Calculated properties

PBEsol gives neutral As_P in CuPt-ordered GaP0.5As0.5 (28-atom host supercell) a mean outward shift of the defect site's first shell of neighbours of 0.067 Å and a largest shift of a host atom of 0.069 Å.
r2SCAN predicts that neutral Ti_Hf in ordered Hf0.2Ti0.8N (R-3m, no. 166) (40-atom host supercell) has a mean outward shift of the defect site's first shell of neighbours of -0.036 Å and a largest shift of a host atom of 0.037 Å.
r2SCAN+rVV10 gives neutral Vac_Nb (site 2 of 2) in Nb2WMoSe8 (Pmm2, no. 25) (24-atom host supercell) a mean outward shift of the defect site's first shell of neighbours of 0.032 Å and a largest shift of a host atom of 0.083 Å.
PBEsol gives neutral Vac_Ti in barium titanate (Pm, no. 6) (30-atom host supercell) a mean outward shift of the defect site's first shell of neighbours of 0.190 Å and a largest shift of a host atom of 0.335 Å.
r2SCAN gives neutral Vac_N in Zr2TaC2N (I4/mmm, no. 139) (30-atom host supercell) a mean outward shift of the defect site's first shell of neighbours of 0.090 Å and a largest shift of a host atom of 0.133 Å.
PBEsol gives neutral As_Al (next to 2 As and 2 Sb) in Al3As2Sb (Imm2, no. 44) (30-atom host supercell) a mean outward shift of the defect site's first shell of neighbours of 0.115 Å and a largest shift of a host atom of 0.182 Å.
PBEsol predicts that neutral Si_Sn in Mg2SnSiAs4 (C2, no. 5) (-3% biaxial strain in the (110) plane, 32-atom supercell) has a mean outward shift of the defect site's first shell of neighbours of -0.225 Å and a largest shift of a host atom of 0.245 Å.
rev-vdW-DF2 gives a neutral Cr vacancy in WCrSe4 (P-6m2) (24-atom cell) a mean outward shift of the defect site's first shell of neighbours of 0.050 Å and a largest shift of a host atom of 0.073 Å.
r2SCAN gives a neutral As vacancy in Tl3AsSe3 (R3m) (28-atom cell) a mean outward shift of the defect site's first shell of neighbours of -0.722 Å and a largest shift of a host atom of 2.093 Å.
PBE predicts that a neutral Ge vacancy (site 5 of 7) in Ge7Si3 (R3m) (30-atom cell) has a mean outward shift of the defect site's first shell of neighbours of -0.366 Å and a largest shift of a host atom of 0.438 Å.
PBEsol gives neutral S_Se in ordered ZnS0.5Se0.5 (R3m, no. 160) (28-atom host supercell) a mean outward shift of the defect site's first shell of neighbours of -0.088 Å and a largest shift of a host atom of 0.089 Å.
r2SCAN predicts that a neutral Sn vacancy (site 2 of 2) in Sn3Se2Te (Immm) (30-atom cell) has a mean outward shift of the defect site's first shell of neighbours of 0.054 Å and a largest shift of a host atom of 0.184 Å.
PBEsol gives neutral Vac_O (next to 1 Nb and 1 Zr) in Ba2ZrNbO6 (P4/mmm, no. 123) (30-atom host supercell) a mean outward shift of the defect site's first shell of neighbours of 0.007 Å and a largest shift of a host atom of 0.055 Å.
PBEsol gives neutral Vac_As in AlGaPAs (Pmm2, no. 25) (32-atom host supercell) a mean outward shift of the defect site's first shell of neighbours of -0.282 Å and a largest shift of a host atom of 0.450 Å.
r2SCAN predicts that neutral Vac_Cu in hcp copper (P63/mmc, no. 194) (36-atom host supercell) has a mean outward shift of the defect site's first shell of neighbours of -0.026 Å and a largest shift of a host atom of 0.026 Å.
PBE gives a neutral Al vacancy in β1-Cu3Al (Fm-3m) (32-atom cell) a mean outward shift of the defect site's first shell of neighbours of -0.124 Å and a largest shift of a host atom of 0.124 Å.
PBEsol gives neutral Vac_Sn in HfSnO4 (P-421m, no. 113) (48-atom host supercell) a mean outward shift of the defect site's first shell of neighbours of 0.170 Å and a largest shift of a host atom of 0.251 Å.
PBE predicts that neutral Vac_Ru in RuPtGeSi (P21, no. 4) (32-atom host supercell) has a mean outward shift of the defect site's first shell of neighbours of -0.052 Å and a largest shift of a host atom of 0.291 Å.
PBE gives neutral Vac_Hg (site 2 of 3) in Cd3Hg3Se2Te4 (P3m1, no. 156) (36-atom host supercell) a mean outward shift of the defect site's first shell of neighbours of -0.040 Å and a largest shift of a host atom of 0.176 Å.
r2SCAN predicts that neutral Ge_W in WTi3Si3Ge (Pm, no. 6) (32-atom host supercell) has a mean outward shift of the defect site's first shell of neighbours of 0.056 Å and a largest shift of a host atom of 0.481 Å.
PBE gives neutral Vac_N (site 3 of 4) in ordered In0.25Al0.75N (Pm, no. 6) (32-atom host supercell) a mean outward shift of the defect site's first shell of neighbours of 0.016 Å and a largest shift of a host atom of 0.393 Å.
PBE gives neutral Vac_Si (site 2 of 3) in ordered Ge1.5Si1.5N4 (Pm, no. 6) (28-atom host supercell) a mean outward shift of the defect site's first shell of neighbours of 0.114 Å and a largest shift of a host atom of 0.211 Å.
r2SCAN predicts that neutral Ga_In in ordered In0.5Ga0.5P (P3m1, no. 156) (36-atom host supercell) has a mean outward shift of the defect site's first shell of neighbours of -0.138 Å and a largest shift of a host atom of 0.147 Å.
PBE gives a neutral Co-on-Zn antisite in Co3ZnSi5 (P3m1) (36-atom cell) a mean outward shift of the defect site's first shell of neighbours of -0.059 Å and a largest shift of a host atom of 0.138 Å.
PBEsol gives neutral Vac_Si in willemite-II silicon nitride (28-atom host supercell) a mean outward shift of the defect site's first shell of neighbours of 0.122 Å and a largest shift of a host atom of 0.159 Å.
PBE predicts that neutral Vac_Te in Ce2S2Te (P-3m1, no. 164) (30-atom host supercell) has a mean outward shift of the defect site's first shell of neighbours of 0.231 Å and a largest shift of a host atom of 0.250 Å.
PBEsol gives neutral Vac_Hg in HgZnSSe (R3m, no. 160) (28-atom host supercell) a mean outward shift of the defect site's first shell of neighbours of -0.227 Å and a largest shift of a host atom of 0.262 Å.
r2SCAN+D3(BJ) predicts that neutral Se_Mo (site 1 of 4) in ordered MoS0.25Se1.75 (P3m1, no. 156) (36-atom host supercell) has a mean outward shift of the defect site's first shell of neighbours of 0.160 Å and a largest shift of a host atom of 0.202 Å.
PBEsol predicts that a neutral Mn-on-As antisite in LiMnAs (P4/nmm) (24-atom cell) has a mean outward shift of the defect site's first shell of neighbours of -0.066 Å and a largest shift of a host atom of 0.085 Å.
PBE predicts that neutral Vac_Sn (site 1 of 2) in ordered Sn0.75Ge0.25O2 (Immm, no. 71) (24-atom host supercell) has a mean outward shift of the defect site's first shell of neighbours of 0.108 Å and a largest shift of a host atom of 0.413 Å.
PBE predicts that a neutral Li vacancy (next to 3 Bi and 9 Li) in Li5Bi (R32) (24-atom cell) has a mean outward shift of the defect site's first shell of neighbours of -0.035 Å and a largest shift of a host atom of 0.091 Å.
r2SCAN predicts that neutral Vac_Si (site 4 of 8) in SnGe3Si8 (P1, no. 1) (24-atom host supercell) has a mean outward shift of the defect site's first shell of neighbours of -0.017 Å and a largest shift of a host atom of 0.231 Å.